At the r²SCAN level, Cr at the Σ5 symmetric tilt grain boundary on the (310) plane with [001] tilt axis in fcc Cu (solute on the Cu site 2.7 Å away from the interface plane, boundary area of 0.81 nm² per solute atom) (remark: this method missed its lab check) shows an impurity segregation energy with respect to the substitutional position in bulk Cu (negative = attractive) of 0.01 eV.